Simulation summary

| formula | symmetry | system | functional | remark | result |
|---|---|---|---|---|---|
| (0 0 1) monoclinic AlGe₂V₈ surface | C2/m, monoclinic | 5.6 Å thick layer | r²SCAN | - | DOS near E_F (about ±0.2 eV) 1.133 states/eV per atom |
| (112̄0) trigonal CNbTa surface | P3m1, trigonal | 6.2 Å thick layer | MS-B86bl | - | work function φ 3.2 eV |
| triclinic Pb₇Se₈Sn | P1̄, triclinic | neutral V_Pb center (site 2 of 4), 32-atom host supercell | evGW@r2SCAN | - | calculated max. energy gap near E_F 0.727 eV; calculated HOMO-LUMO gap 0.727 eV |
| 3R-CuO₂Sc | - | Gd_Sc center, site fraction 1/7 | LDA+U | - | total spin magnetic moment of the cell 7 μB; maximum atom-resolved spin moment 6.892 μB |
| tetragonal AgCa₂ | I4/mcm, tetragonal | neutral V_Ag center, 24-atom host supercell | GGA-PBEsol | - | DOS near E_F (about ±0.4 eV) 0.824 states/eV per atom |
| (1 0 0) tetragonal Au₂RhY surface | I4/mmm, tetragonal | 8.0 Å thick layer | r²SCAN | - | mean nearest-neighbour distance 2.781 Å; geometric slab thickness excluding atomic radii 6.044 Å; shortest interatomic contact 2.682 Å |
| Y2Pt6Si | C2/m | - | r2SCAN+SOC | doubtful: it includes the strain energy of another functional's geometry | enthalpy of formation -1.1 eV/atom |
| CaPd2Zn2 | I4/mmm | neutral Zn vacancy (4-fold site), 30-atom cell | r2SCAN+SOC | - | DOS near E_F (about ±0.4 eV) 0.306 states/eV per atom |